Simulation summary

Formula & Space group & Theory & Remark & Isolated-layer net areal moment density m/A [μB per nm²] \\
\hline
TmBiPo$_{3}$ & R3m & optB86b-vdW & 4f moments left out & 0 \\
SmOBr & P4/nmm & optB86b-vdW & 4f moments left out & 0 \\